Relaxed structures from a DFT study of cyclo[C(CH2CH3)CH2CH2CH2CH2] adsorbed on Al/Ru-terminated RuAl(110)

They can include metastable forms and reference structures, such as a clean host or a free molecule. Learned potentials proposed many of the starting structures, and made any amorphous part.

A slab (Al32C7H13Ru32), relaxed in rev-vdW-DF2 with the first 32 atoms held:
84
Lattice="10.3674 0 0 -3.4558 9.7744 0 0 0 25" pbc="T T F"
Ru 0.864 1.222 6
Al 3.456 1.222 6
Ru 6.048 1.222 6
Al 8.639 1.222 6
Al 0 3.665 6
Ru 2.592 3.665 6
Al 5.184 3.665 6
Ru 7.776 3.665 6
Ru -0.864 6.109 6
Al 1.728 6.109 6
Ru 4.32 6.109 6
Al 6.912 6.109 6
Al -1.728 8.553 6
Ru 0.864 8.553 6
Al 3.456 8.553 6
Ru 6.048 8.553 6
Al 0 0 8.116
Ru 2.592 0 8.116
Al 5.184 0 8.116
Ru 7.776 0 8.116
Ru -0.864 2.444 8.116
Al 1.728 2.444 8.116
Ru 4.32 2.444 8.116
Al 6.912 2.444 8.116
Al -1.728 4.887 8.116
Ru 0.864 4.887 8.116
Al 3.456 4.887 8.116
Ru 6.048 4.887 8.116
Ru -2.592 7.331 8.116
Al 0 7.331 8.116
Ru 2.592 7.331 8.116
Al 5.184 7.331 8.116
Ru 0.876 1.221 10.195
Al 3.459 1.226 10.224
Ru 6.05 1.216 10.207
Al 8.641 1.236 10.214
Al -0.011 3.656 10.207
Ru 2.583 3.669 10.208
Al 5.176 3.658 10.236
Ru 7.755 3.671 10.196
Ru -0.86 6.114 10.217
Al 1.743 6.118 10.212
Ru 4.341 6.1 10.204
Al -1.736 8.531 10.238
Al 3.451 8.542 10.209
Ru 0.855 8.555 10.202
Ru 6.052 8.557 10.214
Al 6.93 6.132 10.261
Ru 7.742 0.007 12.29
Al 10.328 0.021 12.271
Ru -0.862 2.449 12.308
Al 1.726 2.428 12.341
Ru 4.306 2.425 12.315
Al 6.908 2.454 12.331
Al -1.703 4.875 12.266
Ru 0.898 4.869 12.281
Al 3.48 4.887 12.337
Ru 6.056 4.89 12.333
Al 0.02 7.323 12.311
Ru 2.6 7.335 12.308
Al 5.19 7.347 12.293
Ru -0.889 9.768 12.295
Al 1.7 9.769 12.338
Ru -2.555 7.289 12.663
H -2.396 8.519 13.914
H 6.165 4.717 14.263
C 7.721 6.317 14.628
H -1.204 4.642 14.685
C -2.641 7.767 14.941
C 6.496 5.491 15.037
H 5.589 8.246 15.083
H 5.611 6.107 15.235
C -1.461 5.559 15.254
H -0.547 6.172 15.297
H -1.701 8.056 15.438
C 6.537 8.446 15.605
H 6.672 9.538 15.62
H 6.971 3.575 15.991
C 6.932 4.641 16.268
C 8.345 5.14 16.618
H 6.444 8.098 16.647
H -1.411 4.374 17.116
H 6.221 4.736 17.101
H -2.072 6.016 17.286

A slab (Al32C7H13Ru32), relaxed in rev-vdW-DF2 with the first 32 atoms held:
84
Lattice="10.3674 0 0 -3.4558 9.7744 0 0 0 25" pbc="T T F"
Ru 0.864 1.222 6
Al 3.456 1.222 6
Ru 6.048 1.222 6
Al 8.639 1.222 6
Al 0 3.665 6
Ru 2.592 3.665 6
Al 5.184 3.665 6
Ru 7.776 3.665 6
Ru -0.864 6.109 6
Al 1.728 6.109 6
Ru 4.32 6.109 6
Al 6.912 6.109 6
Al -1.728 8.553 6
Ru 0.864 8.553 6
Al 3.456 8.553 6
Ru 6.048 8.553 6
Al 0 0 8.116
Ru 2.592 0 8.116
Al 5.184 0 8.116
Ru 7.776 0 8.116
Ru -0.864 2.444 8.116
Al 1.728 2.444 8.116
Ru 4.32 2.444 8.116
Al 6.912 2.444 8.116
Al -1.728 4.887 8.116
Ru 0.864 4.887 8.116
Al 3.456 4.887 8.116
Ru 6.048 4.887 8.116
Ru -2.592 7.331 8.116
Al 0 7.331 8.116
Ru 2.592 7.331 8.116
Al 5.184 7.331 8.116
Ru 0.874 1.217 10.209
Al 3.469 1.232 10.212
Ru 6.072 1.211 10.202
Al 8.649 1.231 10.234
Al 5.181 3.647 10.213
Al -0.005 3.657 10.219
Ru 2.577 3.666 10.196
Ru 7.773 3.672 10.203
Ru -0.851 6.104 10.201
Al 1.74 6.135 10.238
Ru 4.319 6.103 10.214
Al 6.92 6.121 10.208
Al -1.742 8.541 10.208
Ru 0.861 8.551 10.22
Ru 6.025 8.561 10.203
Al 3.434 8.523 10.268
Ru 2.55 0.006 12.287
Al 5.139 0.017 12.285
Al 10.335 -0.001 12.338
Al 1.741 2.449 12.345
Ru 4.325 2.446 12.314
Al 6.922 2.445 12.322
Ru -0.843 2.464 12.316
Al -1.702 4.893 12.333
Ru 0.889 4.882 12.288
Al 3.493 4.868 12.272
Ru 6.079 4.884 12.288
Al -0.014 7.328 12.299
Al 5.182 7.318 12.293
Ru 7.77 7.329 12.306
Ru 4.308 9.772 12.33
Ru 2.543 7.38 12.658
H 2.615 6.17 13.951
H 4.541 9.364 14.207
C 2.593 8.357 14.671
H 0.608 9.373 14.81
H 6.688 0.617 14.936
C 2.858 6.924 14.935
H -0.015 7.006 14.89
C 3.678 9.387 14.959
H 3.892 6.644 15.172
C 1.267 8.699 15.389
C 0.61 7.358 15.729
H 1.54 5.347 15.779
C 1.796 6.408 15.923
H 5.005 8.267 16.297
H 1.518 9.238 16.323
C 4.413 9.195 16.293
H 8.558 0.258 16.472
H -0.045 7.414 16.609
H 2.216 6.52 16.938
H 3.7 9.153 17.131

A slab (Al32C7H13Ru32), relaxed in rev-vdW-DF2 with the first 32 atoms held:
84
Lattice="10.3674 0 0 -3.4558 9.7744 0 0 0 25" pbc="T T F"
Ru 0.864 1.222 6
Al 3.456 1.222 6
Ru 6.048 1.222 6
Al 8.639 1.222 6
Al 0 3.665 6
Ru 2.592 3.665 6
Al 5.184 3.665 6
Ru 7.776 3.665 6
Ru -0.864 6.109 6
Al 1.728 6.109 6
Ru 4.32 6.109 6
Al 6.912 6.109 6
Al -1.728 8.553 6
Ru 0.864 8.553 6
Al 3.456 8.553 6
Ru 6.048 8.553 6
Al 0 0 8.116
Ru 2.592 0 8.116
Al 5.184 0 8.116
Ru 7.776 0 8.116
Ru -0.864 2.444 8.116
Al 1.728 2.444 8.116
Ru 4.32 2.444 8.116
Al 6.912 2.444 8.116
Al -1.728 4.887 8.116
Ru 0.864 4.887 8.116
Al 3.456 4.887 8.116
Ru 6.048 4.887 8.116
Ru -2.592 7.331 8.116
Al 0 7.331 8.116
Ru 2.592 7.331 8.116
Al 5.184 7.331 8.116
Ru 0.858 1.232 10.203
Al 3.45 1.219 10.205
Ru 6.035 1.231 10.204
Al 8.632 1.2 10.203
Al 0.009 3.685 10.21
Ru 2.602 3.658 10.207
Al 5.196 3.691 10.246
Ru 7.781 3.652 10.214
Ru -0.891 6.127 10.206
Al 1.708 6.103 10.213
Ru 4.31 6.108 10.215
Ru 6.066 8.539 10.2
Al -1.72 8.565 10.237
Ru 0.872 8.55 10.206
Al 3.465 8.566 10.213
Al 6.887 6.076 10.268
Ru 2.63 0.049 12.306
Al 5.207 0.012 12.337
Ru 7.79 0.013 12.31
Ru -0.845 2.405 12.273
Ru 4.311 2.437 12.325
Al 1.721 2.466 12.341
Al 6.918 2.455 12.307
Al -1.715 4.854 12.295
Ru 0.848 4.901 12.314
Al 3.415 4.916 12.289
Ru -2.58 7.312 12.338
Al -0.015 7.349 12.343
Al 5.16 7.34 12.282
Ru 2.569 7.352 12.295
Al -3.427 9.747 12.321
Ru 6.076 4.923 12.618
H 4.741 3.927 13.29
H 7.371 7.723 14.136
C 6.845 4.483 14.683
H 7.944 4.53 14.748
C 6.211 5.768 14.678
H 4.179 6.584 14.864
C 7.113 6.984 14.979
H 6.857 2.365 15.164
H 5.252 3.101 15.3
H -2.287 6.656 15.388
H 5.741 8.613 15.442
C 6.325 3.286 15.451
C 4.908 6 15.458
H 4.409 5.061 15.738
C 6.326 7.848 15.988
H 6.503 3.437 16.533
C 5.36 6.856 16.648
H 6.988 8.375 16.69
H 4.523 7.352 17.161
H 5.894 6.234 17.388

A slab (Al32C7H13Ru32), relaxed in rev-vdW-DF2 with the first 32 atoms held:
84
Lattice="10.3674 0 0 -3.4558 9.7744 0 0 0 25" pbc="T T F"
Ru 0.864 1.222 6
Al 3.456 1.222 6
Ru 6.048 1.222 6
Al 8.639 1.222 6
Al 0 3.665 6
Ru 2.592 3.665 6
Al 5.184 3.665 6
Ru 7.776 3.665 6
Ru -0.864 6.109 6
Al 1.728 6.109 6
Ru 4.32 6.109 6
Al 6.912 6.109 6
Al -1.728 8.553 6
Ru 0.864 8.553 6
Al 3.456 8.553 6
Ru 6.048 8.553 6
Al 0 0 8.116
Ru 2.592 0 8.116
Al 5.184 0 8.116
Ru 7.776 0 8.116
Ru -0.864 2.444 8.116
Al 1.728 2.444 8.116
Ru 4.32 2.444 8.116
Al 6.912 2.444 8.116
Al -1.728 4.887 8.116
Ru 0.864 4.887 8.116
Al 3.456 4.887 8.116
Ru 6.048 4.887 8.116
Ru -2.592 7.331 8.116
Al 0 7.331 8.116
Ru 2.592 7.331 8.116
Al 5.184 7.331 8.116
Ru 0.867 1.228 10.213
Al 3.469 1.228 10.214
Ru 6.06 1.205 10.197
Al -0.017 3.65 10.237
Ru 2.588 3.676 10.195
Al 5.18 3.652 10.207
Ru 7.78 3.671 10.218
Ru -0.858 6.101 10.203
Al 1.731 6.114 10.223
Ru 4.326 6.102 10.208
Al 6.916 6.125 10.212
Al -1.736 8.544 10.209
Al 3.452 8.543 10.236
Ru 0.858 8.553 10.207
Ru 6.032 8.57 10.204
Al 8.655 1.247 10.262
Al 0.014 0.011 12.291
Al 5.195 0 12.332
Ru 7.776 0.009 12.334
Al 1.763 2.413 12.27
Ru 4.325 2.447 12.308
Al 6.893 2.463 12.268
Ru 0.867 4.861 12.295
Al 3.442 4.88 12.34
Ru 6.021 4.913 12.282
Al 8.626 4.903 12.312
Ru -2.591 7.34 12.308
Al 0.004 7.302 12.338
Ru 2.58 7.311 12.315
Al 5.176 7.353 12.337
Ru -0.845 9.745 12.29
Ru 9.455 2.464 12.664
H 0.196 3.028 13.913
H 7.578 0.059 14.27
C 8.58 2.046 14.63
H 6.512 2.822 14.702
C -0.424 2.543 14.941
C 8.22 0.614 15.036
H 0.751 0.694 15.078
H 5.643 9.755 15.205
C 7.467 2.9 15.262
H 7.727 3.97 15.3
H -0.471 3.524 15.44
C 0.618 1.652 15.602
H 1.6 2.149 15.618
H 6.288 0.384 16.051
C 7.305 0.732 16.293
H 0.322 1.444 16.644
C 7.281 2.234 16.631
H 7.673 0.111 17.122
H 6.354 2.542 17.136
H 8.125 2.498 17.291

A slab (Al32C7H13Ru32), relaxed in rev-vdW-DF2 with the first 32 atoms held:
84
Lattice="10.3674 0 0 -3.4558 9.7744 0 0 0 25" pbc="T T F"
Ru 0.864 1.222 6
Al 3.456 1.222 6
Ru 6.048 1.222 6
Al 8.639 1.222 6
Al 0 3.665 6
Ru 2.592 3.665 6
Al 5.184 3.665 6
Ru 7.776 3.665 6
Ru -0.864 6.109 6
Al 1.728 6.109 6
Ru 4.32 6.109 6
Al 6.912 6.109 6
Al -1.728 8.553 6
Ru 0.864 8.553 6
Al 3.456 8.553 6
Ru 6.048 8.553 6
Al 0 0 8.116
Ru 2.592 0 8.116
Al 5.184 0 8.116
Ru 7.776 0 8.116
Ru -0.864 2.444 8.116
Al 1.728 2.444 8.116
Ru 4.32 2.444 8.116
Al 6.912 2.444 8.116
Al -1.728 4.887 8.116
Ru 0.864 4.887 8.116
Al 3.456 4.887 8.116
Ru 6.048 4.887 8.116
Ru -2.592 7.331 8.116
Al 0 7.331 8.116
Ru 2.592 7.331 8.116
Al 5.184 7.331 8.116
Ru 0.883 1.204 10.21
Al 3.468 1.236 10.214
Ru 6.072 1.215 10.193
Al 8.656 1.241 10.21
Al -0.015 3.638 10.218
Al 5.171 3.648 10.207
Ru 2.568 3.679 10.191
Ru 7.761 3.674 10.202
Ru -0.843 6.085 10.204
Ru 4.331 6.107 10.226
Al 6.929 6.128 10.21
Al -1.735 8.534 10.227
Ru 0.858 8.554 10.23
Ru 6.032 8.572 10.197
Al 1.751 6.146 10.266
Al 3.427 8.52 10.256
Ru 2.581 0.037 12.315
Al 5.212 0.021 12.266
Ru 7.801 0.025 12.289
Al 6.907 2.448 12.329
Ru 9.492 2.422 12.324
Al 1.725 2.458 12.318
Ru 4.325 2.462 12.306
Ru 0.838 4.862 12.302
Al 3.431 4.876 12.264
Ru 6.048 4.885 12.282
Al 8.632 4.873 12.327
Al -0.033 7.341 12.297
Ru 7.756 7.308 12.322
Al 5.182 7.358 12.279
Al -3.442 9.758 12.339
Ru 2.498 7.349 12.645
H 3.612 6.792 13.918
H 1.173 4.779 14.328
H -0.412 9.516 14.271
C 1.62 7.627 14.748
H 2.166 9.735 14.849
H -0.396 6.645 14.886
C 2.954 7.003 14.94
H 3.464 4.858 15.223
C 1.287 5.281 15.334
C 1.458 9.034 15.324
C 0.045 9.595 15.301
C 0.603 6.641 15.352
H 3.694 7.65 15.435
H 3.474 0.881 15.583
C 2.757 5.622 15.589
H -0.643 9.031 15.948
H 0.868 4.56 16.05
H 0.453 6.944 16.41
H 1.769 8.978 16.389
H 2.925 5.731 16.675
